{"compound": "AuAg₃", "space_group": "P6̄m2", "system": "platinum incorporated on the gold sublattice, with 25% platinum", "method": "PBEsol", "remark": "doubtful", "near-Fermi-level density of states (DOS, window half-width ≈ 0.4 eV) [states/eV per atom]": 0.309}
{"compound": "ordered W₀.₅Mo₀.₅Te₂", "space_group": "P6̄m2", "method": "rVV10", "mean atomic volume [Å3/atom]": 27}
{"compound": "In3PAsSb", "space_group": "Imm2", "system": "(100) surface, 4.4 Å film", "method": "PBE", "conduction band minimum below the vacuum level [eV]": 3.8}
{"compound": "ZrTa2C3", "space_group": "I4/mmm", "system": "(001) surface, 6.8 Å film", "method": "MACE-MPA-0 (machine-learned potential)", "surface energy σ [J m-2]": 2.2}
{"compound": "V₄Fe₄Bi₃Sb", "space_group": "P4̄3m", "method": "r2SCAN", "harmonic average of the effective mass of holes over crystal directions [mₑ]": 1.028, "isotropic shear modulus μ (Hill approximation) [GPa]": 40.44, "Young's modulus (Voigt–Reuss–Hill average) [GPa]": 111.8, "energy relative to the composition-weighted average of VFeSb and VFeBi in their F4̄3m forms [meV/atom]": 3.441, "polycrystalline Poisson's ratio ν (Hill average)": 0.382, "polycrystalline longitudinal sound velocity [km s⁻¹]": 4.672}
{"compound": "(110)-oriented MoTi surface", "space_group": "Pm3̄m", "system": "4.4 Å thick film", "method": "WC", "calculated band gap [eV]": 0.0}
{"compound": "ordered Sc₀.₅In₀.₅N", "space_group": "C2/m", "method": "PBE", "lowest zone-center optical phonon frequency (negative if imaginary) [cm-1]": 118.7, "average electronic part of the relative permittivity": 9.719}
{"compound": "marcasite-type iron diselenide", "space_group": "Pnnm", "system": "neutral vacancy on the iron sublattice, 24-atom cell, Se-rich growth conditions", "method": "PBE", "remark": "doubtful", "E_form [eV]": 0.7}
{"compound": "wurtzite MgSe", "space_group": "P63mc", "system": "(10-10) surface, 7.3 Å film", "method": "PBEsol", "surface energy σ [J m-2]": 0.5}
{"compound": "Hf3TiC4", "space_group": "P4/mmm", "method": "PBEsol", "B_0 [GPa]": 249}
{"compound": "(001)-oriented rock-salt yttrium monoantimonide surface", "space_group": "Fm3̄m", "system": "18.3 Å thick film", "method": "PBEsol", "electron work function [eV]": 4.2}
{"compound": "tungsten digermanide (WGe₂)", "space_group": "I4/mmm", "system": "(110) face, 7.0 Å thick film", "method": "PET-MAD-S 1.6 (machine-learned potential)", "surface energy σ [J m-2]": 1.6}